{"compound": "CaGeO3 wollastonite", "space_group": "P-1", "system": "Mn substituting for Ge (site 2 of 3), 1 in 6", "method": "WC", "net spin moment of the cell [μB]": 3, "largest spin moment on one atom [μB]": 2.500}
{"compound": "Rb2CdNiF6", "space_group": "#225", "system": "point defect Cd_{Ni}^×, 40 atoms per supercell", "method": "r²SCAN", "remark": "not the ground state", "net spin moment of the cell [μB]": 6, "largest spin moment on one atom [μB]": 1.753}
{"compound": "GaAl3N3P", "space_group": "#6", "system": "point defect Cd_{Ga}, substitution level 1/4", "method": "TASK", "remark": "doubtful", "net spin moment of the cell [μB]": 0.249, "largest spin moment on one atom [μB]": 0.041}
{"compound": "fergusonite LaNbO4", "space_group": "C2/c", "system": "Lu substituting for Nb, 1 in 4", "method": "r²SCAN", "net spin moment of the cell [μB]": 2, "largest spin moment on one atom [μB]": 0.692}
{"compound": "BeCdZn2S4", "space_group": "#160", "system": "point defect Sb_{S} (next to 1 Be and 3 Zn), substitution level 1/16", "method": "GGA-PBEsol", "remark": "doubtful: the moment doesn't fit the electron count, so bands are partly filled on this k-mesh", "net spin moment of the cell [μB]": 0.556, "largest spin moment on one atom [μB]": 0.103}
{"compound": "Na2H4BO4Cl", "space_group": "P4/nmm", "system": "Se substituting for Cl, 1 in 4", "method": "N12", "net spin moment of the cell [μB]": 1.001, "largest spin moment on one atom [μB]": 0.499}
{"compound": "Mg2SiO4", "space_group": "#164", "system": "point defect Be_{Si}, substitution level 1/6", "method": "r²SCAN-L", "net spin moment of the cell [μB]": 2, "largest spin moment on one atom [μB]": 0.433}
{"compound": "Sr2SnF8", "space_group": "#12", "system": "point defect Nb_{Sn}, substitution level 1/4", "method": "GGA-PBEsol", "net spin moment of the cell [μB]": 1}
{"compound": "MgCN2", "space_group": "#122", "system": "point defect B_{C}, substitution level 1/8", "method": "MGGAC", "net spin moment of the cell [μB]": 1.008, "largest spin moment on one atom [μB]": 0.372}
{"compound": "Cs2GeAs2", "space_group": "#72", "system": "point defect Te_{As}, substitution level 1/12", "method": "PBEsol+D3(BJ)", "net spin moment of the cell [μB]": 1.001, "largest spin moment on one atom [μB]": 0.104}
{"compound": "FrCuO", "space_group": "Cmcm", "system": "F substituting for O, 12.5% F", "method": "r²SCAN+rVV10", "remark": "doubtful", "net spin moment of the cell [μB]": 0.259, "largest spin moment on one atom [μB]": 0.032}
{"compound": "hexagonal ZnSe", "system": "point defect Fe_{Zn}, Fe doping level: 12.5%", "method": "LDA", "net spin moment of the cell [μB]": 4, "largest spin moment on one atom [μB]": 3.340}
{"compound": "SrZrO3", "space_group": "#62", "system": "point defect P_{O} (site 2 of 2), P doping level: 8.33%", "method": "r²SCAN+D3(BJ)-ATM", "net spin moment of the cell [μB]": 1, "largest spin moment on one atom [μB]": 0.529}
{"compound": "InGa3Te3Se", "space_group": "#156", "system": "point defect As_{Se}, substitution level 1/4", "method": "BEEF-vdW", "remark": "doubtful: the moment doesn't fit the electron count, so bands are partly filled on this k-mesh", "net spin moment of the cell [μB]": 0.554, "largest spin moment on one atom [μB]": 0.045}
{"compound": "α-SrSiO3", "space_group": "#15", "system": "point defect Ag_{Sr} (site 2 of 2), substitution level 1/6", "method": "GGA-PBEsol", "net spin moment of the cell [μB]": 1, "largest spin moment on one atom [μB]": 0.451}
{"compound": "ZrCl2I2", "space_group": "#13", "system": "point defect Se_{Cl}, substitution level 1/12", "method": "LDA", "net spin moment of the cell [μB]": 1, "largest spin moment on one atom [μB]": 0.220}